DFT results

| Crystal | Symmetry | System | Functional | Average volume per atom [Å3/atom] |
|---|---|---|---|---|
| Hf4AuN2S | P-6m2 | - | r2SCAN+SOC | 15.0 |
| BaHfSiO5 | C2/c | - | DFT (PBEsol) | 14.1 |
| ordered Ga0.2Sc0.8N | Imm2 | - | DFT (PBEsol) | 13.6 |
| Al5 As1 In1 Sb5 | P3m1 | under 6 GPa pressure | HSE06 hybrid DFT | 26.7 |